Simulation summary

With rev-vdW-DF2, we obtain for the reaction SiCl4* → SiCl3* + Cl* on Co/Si-terminated CoSi(100) precovered with 20.5 Co per nm² (1.17 nm² cell) (remark: further bonds break past the saddle) a breaking Si-Cl bond distance at the TS of 2.12 Å, a ν‡ (magnitude of the imaginary frequency, fixed slab) of 118 cm⁻¹, a transition-state net Bader charge of the adsorbate of -0.18 e and a zero-point energy correction to the forward activation energy of -0.02 eV. Calculations on a Hg dopant on a Si site (HgSi) in 4H-SiC in P6$_3$mc (4H polytype, charge +1, spin 3/2, on the hexagonal site of Si, about C3v symmetry, nucleus: Hg with 4 C at 2.18 to 2.19 Å, part of the defect, 2.18 Å from the atom with the most spin) with r²SCAN on HSE06 geometries (remark: the isotropic part lacks core polarization) yield an isotropic ¹⁹⁹Hg hyperfine coupling a of -1047 MHz and an anisotropic ¹⁹⁹Hg hyperfine constant b (A∥ = a + 2b) of 0.18 MHz. Calculations on zinc blende AlN with Sr on 4.17% of the cation sites and Hf on 4.17% of the cation sites (stress-free, one quasi-random Al44Sr2Hf2N48 cell) with r²SCAN+rVV10 yield an average Bader charge of Al of 2.49 e, an average Bader charge of Hf of 2.30 e, an average Bader charge of Sr of 1.38 e and an average Bader charge of N of -2.43 e. With DD-PBE0 on HSE06 geometries, we obtain for the Hf-Zr pair (HfLa–ZrLa) in hexagonal La$_2$O$_3$ in P-3m1 (charge +1, spin 1/2, about Cs symmetry, nucleus: La with 7 O at 2.36 to 2.79 Å, 6.49 Å from the atom with the most spin, mean of 2 alike) (remark: this charge is never the stable one) a spin-up minus spin-down electron count in the atom's Voronoi cell of 0.003 electrons. With LDA + Kubo-Greenwood on PBEsol geometries, we obtain for randomly placed Hf atoms on Ru sites in Ru in P63/mmc (12.0 per 100 lattice sites, atoms at rest, averaged over directions) a ρ$_0$ of 53.1 μΩ·cm and a ratio of residual resistivity ρ$_0$ to defect content of 4.4 μΩ cm per % of sites. With RPBE//r²SCAN+rVV10, we obtain for the reaction O-H* + AsCl3 → O-AsCl2* + HCl (first ligand exchange) on (101) face of α-cristobalite (SiO$_2$) bearing 4.9 single silanols (≡Si–OH) per square nanometre (1.63 nm² supercell) (remark: r2SCAN+rVV10 missed its lab check on barriers) an E$_{act}$ (adsorbed reactants → TS) of 0.99 eV, a ΔE$_{TS}$ (vs. separated reactants) of 1.13 eV, a reverse energy barrier from the product state before desorption of 0.49 eV and a largest energy rise from any state to any later state along the reaction coordinate, including product desorption of 1.13 eV. Calculations on a Ga dopant on an Al site (GaAl) in TiAlN$_2$ in I4$_1$/amd (ordered alloy) with PBEsol on r²SCAN geometries (remark: not checked against measurements) yield a dissolution energy of Ga with elemental bulk Ga and Al as reference states of 2.68 eV. Calculations on the breaking of the Si-C bond in a cluster model of SiC or SiCO, Si(OH)$_3$-CH$_2$Si(OH)$_3$, by H2O in the aqueous phase (extra explicit H2O: 3, medium: pure water, mechanism: associative) with LC-ωPBE-D3(BJ)/SMD//B3LYP-D4 (remark: this method missed its lab check; in ωB97M-V/SMD it lies below a neighboring minimum, so is no barrier from that side) yield a free energy of TS1 with respect to the isolated reactants at 25 °C (Si–O formation with 2 H transfers) of 93.5 kJ mol⁻¹. With RPBE ΔSCF on r²SCAN+rVV10 geometries, we obtain for a C atom (bonded to 3 C and O) of intact adsorbed tBuOH on clean (110) surface of molybdenum (coverage = 0.89/nm2) (remark: its lab check passed, but had no case like this) a C 1s binding energy (referenced to the Fermi level, calibrated to one measured line) of 287.01 eV. Calculations on a Ge dangling bond (backed by two O and one Ge) with P in place of the Ge near the interface of GeO2 on Ge(001) (model 2) (1.2 Å into the a-GeO$_2$ from interface 1) with HSE (remark: one site in one model; a metastable level; the defect moves or rebonds away from this site; its depth differs with its charge; this method missed its lab check) yield a thermodynamic transition level ε(+2/+1) relative to the Ge valence band maximum of 0.34 eV. Calculations on AlH(CH$_3$)$_2$(a) → AlH(CH$_3$)(a) + CH$_3$(a) on Al-terminated Al$_3$Ti(110) with 3.6 adsorbed N(CH$_3$)$_2$ per nm² (surface cell area 1.4 nm²) with RPBE//rev-vdW-DF2 (remark: this method puts whole depositions too far uphill; the layer rearranges into a higher form than its reference, and a lower one may exist; an adsorbed state may be short-lived; it may split as it lands) yield a surface reaction energy ΔE, each adsorbate in its own cell of -0.51 eV. Calculations on bulk ZnSe (F-43m) in which 3.12% of the zinc sites are occupied by lithium (impurity density 6.9×10²⁰ cm⁻³) (periodic dopants in the neutral charge state, lattice vectors of the r2SCAN-relaxed undoped host, spin-orbit effects omitted) with r²SCAN (remark: not checked against measurements) yield a Fermi level position below the valence band maximum of 0.137 eV and an ε$_c$ − ε$_F$ of 2.048 eV. With r²SCAN+rVV10, we obtain for the ligand transfer F* + CCl4 → Cl* + CFCl3, which hands Cl to a top Sc atom (originally bonded to 5 F) on 5-fold site on the ScF$_3$(100) surface (1.62 nm² surface cell) a d(Cl–Sc) of the new bond in the product of 2.66 Å. With PBEsol on rescaled r²SCAN geometries, we obtain for H migration by the interstitial mechanism in NbB2 in P6/mmm (remark: not checked against measurements; the real crystal is probably full of vacancies, unlike this ideal one) an E$_m$ in the (001) plane (w/o ZPE) of 0.41 eV and a diffusion barrier in the (001) plane with r2SCAN zero-point correction of 0.39 eV. Calculations on Ir on Zn's site in wurtzite ZnO in P63mc (in its lowest form at each charge) with DD-r²SCAN (remark: not checked against measurements) yield an Ω$_{rel}$ for q = +2 with E$_F$ at the valence-band maximum of 10.9 Å³, a relaxation volume at charge +2, Fermi level at the bottom of the conduction band of 15.9 Å³, a strain derivative of the defect formation energy, dE_f/dε, for biaxial tension in the (001) plane, q = +2, E$_F$ at the VBM of -196 meV/%, a strain derivative of the defect formation energy for uniaxial stress along [100] (tensile strain positive), charge state +2, E$_F$ at the VBM, minimum over defect orientations of -75 meV/% and a maximum strain derivative of the defect formation energy over orientations, uniaxial tension along [100], charge state +2, Fermi level at the VBM of -11 meV/%. With binary-encounter-Bethe (BEB) theory on G0W0 levels//ωB97X-D3(BJ), we obtain for gaseous IrMe2 (name: dimethyliridium) (remark: not checked against measurements) a total cross section for ionization by electron impact at 50 eV of 14.6 Å², a total cross section for ionization by electron impact at 70 eV of 15.0 Å², a total cross section for ionization by electron impact at 100 eV of 14.4 Å², a total cross section for ionization by electron impact at 200 eV of 11.2 Å², a total cross section for ionization by electron impact at 500 eV of 6.53 Å² and a total cross section for ionization by electron impact at 1000 eV of 3.94 Å².